Crystal & Space group & Theory & Remark & Result \\
\hline
HfO₆Sr₂Zr & P4/mcc, #124 & DFT (PBEsol) & - & energy relative to the ordered I4/m structure 0.406 meV atom⁻¹ \\
HfO₆Sr₂Ti & P4/mcc, #124 & DFT (PBEsol) & - & energy relative to the ordered I4/m structure 10.62 meV atom⁻¹ \\
O₆Sr₂TiZr & P4/mbm, #127 & RPBE & doubtful: it includes the strain energy of another functional's geometry & energy relative to the ordered I4/m structure 2.385 meV atom⁻¹ \\
O₆SnSr₂Ti & P4/mbm, #127 & rigid-ion Morse (force field) & doubtful & energy relative to the ordered I4/m structure 5.318 meV atom⁻¹ \\
Sr₂NiWO₆ (strontium nickel tungstate) & P4/mbm, #127 & CHGNet 0.3.0 (machine-learned potential) & - & energy relative to the ordered I4/m structure 101.0 meV atom⁻¹ \\
Sr2ZrRuO6 & P4/mbm & DFT (PBEsol) & doubtful: it includes the strain energy of another functional's geometry & energy relative to the ordered I4/m structure 20.06 meV atom⁻¹ \\
Sr₂MgWO₆ (strontium magnesium tungstate) & P4/mbm, #127 & r2SCAN meta-GGA & doubtful: it includes the strain energy of another functional's geometry & energy relative to the ordered I4/m structure 198.2 meV atom⁻¹ \\
O₆SnSr₂Zr & P4/mbm, #127 & DFT-LDA & doubtful: it includes the strain energy of another functional's geometry & energy relative to the ordered I4/m structure 9.878 meV atom⁻¹ \\
Sr₂GaTaO₆ (strontium gallium tantalate) & P4/mcc, #124 & HSE06 hybrid DFT & doubtful: it includes the strain energy of another functional's geometry & energy relative to the ordered I4/m structure 33.16 meV atom⁻¹ \\
HfO₆SnSr₂ & P4/mcc, #124 & DFT (PBEsol) & - & energy relative to the ordered I4/m structure 5.400 meV atom⁻¹; maximum zone-centre vibrational frequency of the computational cell 804.7 cm-1 \\
Pb₂ZrTiO₆ (PZT 50/50) & P4/mbm, #127 & LDA+U & doubtful: it includes the strain energy of another functional's geometry & energy relative to the ordered I4/m structure 6.271 meV atom⁻¹ \\
O₆RuSr₂Ti & P4/mcc, #124 & WC & doubtful: it includes the strain energy of another functional's geometry & energy relative to the ordered I4/m structure -7.308 meV atom⁻¹ \\
La2GaAlO6 & P4/mbm & PBE+D3(BJ) & doubtful: it includes the strain energy of another functional's geometry & energy relative to the ordered I4/m structure 0.517 meV atom⁻¹ \\
Pb2RuNbO6 & P4/mcc & DFT-LDA & doubtful: it includes the strain energy of another functional's geometry & energy relative to the ordered I4/m structure 17.24 meV atom⁻¹ \\